DFT results

ordered W$_{0.5}$Mo$_{0.5}$S$_2$, ultrathin sheet, +1.6% uniaxial strain along a shortest lattice vector by HSE06@PBE → electron affinity 3.70 eV
GeHf$_2$O$_8$Si (I$\bar{4}$), +3% biaxial strain in the (110) plane by PBE → mean in-plane stress, positive in tension 10.08 GPa
TaW (Cmmm) by r2SCAN → density of states within about 0.2 eV of the Fermi level 0.735 states/eV per atom, mean Fermi velocity 6.472 10⁵ m/s, shear modulus (Hill average) 75.43 GPa, Young's modulus (Hill average) 205.8 GPa, energy relative to the Imma structure 47.27 meV/atom, Poisson's ratio (Hill average) 0.364
BeO (F$\bar{4}$3m), +1.6% biaxial strain in the (111) plane, other dimensions held by Tersoff (force field) → energy relative to the unstrained cell 6.433 meV/atom, mean in-plane stress, positive in tension 8.406 GPa
Ba6Y2Co4O15 (C2) by PBE+U → lattice constant a 18.36 Å, lattice constant b 6.024 Å, lattice constant c 8.038 Å, β of the conventional cell 90.90 °
VW (R-3m) by PBE → density 12.84 g/cm³, mean distance to the nearest neighbour 2.653 Å, lattice constant a 2.929 Å, lattice constant c 12.26 Å, shortest distance from W to another atom 2.653 Å
AlGa$_2$In$_3$P$_6$ (Cm) by r2SCAN → mean distance from the P site to its 4 nearest neighbours 2.463 Å
Ga$_4$SSe$_7$Tl$_4$ (P3m1) by r2SCAN+D3(BJ) → formation energy -0.43 eV/atom
WMoCo6 (P-6m2), at 15 GPa by r2SCAN → calculated band gap 0.00 eV
ordered W$_{0.75}$Mo$_{0.25}$C (Imm2) by PBEsol → lattice constant a 2.898 Å, lattice constant b 11.29 Å, lattice constant c 5.014 Å, density 14.08 g/cm³, mean distance to the nearest neighbour 2.185 Å, shortest distance from C to its first shell of neighbours 2.181 Å
Fe$_2$MnNi$_5$Pd$_4$ (Pmm2), +2.4% biaxial strain in the (100) plane by PBEsol → longest distance from Mn to its first shell of neighbours 2.830 Å, strain normal to the (100) plane -2.826 %
ordered Sn$_{2.25}$Si$_{0.75}$O$_4$ (C222), -3% biaxial strain in the (001) plane by PET-MAD-S 1.6 (machine-learned potential) → volume 13.6 Å³/atom
Mo$_3$Te$_8$V (P$\bar{6}$m2) by LDA → largest spin moment on one atom 0.800 μB
Fe2CoPd5 (P4/mmm) by PBEsol → magnetic moment 1.22 μB/atom
AlF$_4$Tl (C2/c) by rSCAN (remark: doubtful: it includes the strain energy of another functional's geometry) → formation energy -3.25 eV/atom
Hg$_2$Mg$_3$S$_4$Se (R3m), -1% biaxial strain in the (0001) plane by PBEsol → energy relative to the unstrained cell 1.371 meV/atom, mean in-plane stress, positive in tension -0.869 GPa
MnRh2Ge (Fm-3m), on the lattice of MnCo2Ge by PBEsol → density of states within about 0.2 eV of the Fermi level 0.524 states/eV per atom, mean Fermi velocity 3.641 10⁵ m/s, spin polarisation near the Fermi level -15.22 %, largest spin moment on one atom 3.400 μB
GaPbV$_6$ (Pm$\bar{3}$) by WC → density of states within about 0.2 eV of the Fermi level 1.828 states/eV per atom, largest spin moment on one atom 0.000 μB
ordered Mg$_{0.5}$Zn$_{0.5}$O (R$\bar{3}$m) by MACE-MPA-0 (machine-learned potential) → shear modulus (Hill average) 76.31 GPa, Young's modulus (Hill average) 197.6 GPa, energy relative to the Pmn21 structure 34.44 meV/atom
AlLaO$_6$PbTi (P4$_2$/mmc), -2% biaxial strain in the (001) plane by PBEsol → volume 11.1 Å³/atom
GeHf (Fm$\bar{3}$m) by r2SCAN → density of states within about 0.2 eV of the Fermi level 0.220 states/eV per atom, mean Fermi velocity 5.609 10⁵ m/s
HfO$_8$Sn$_3$ (C222) by PBEsol → formation energy -2.18 eV/atom
ordered AlAs$_{0.75}$Sb$_{0.25}$ (R3m) by PET-OMAD-S+D3(BJ) (machine-learned potential) → volume 23.6 Å³/atom
LaNbSe4 (I41/a), -2% biaxial strain in the (001) plane by HSE06@PBE → calculated smallest direct gap 1.788 eV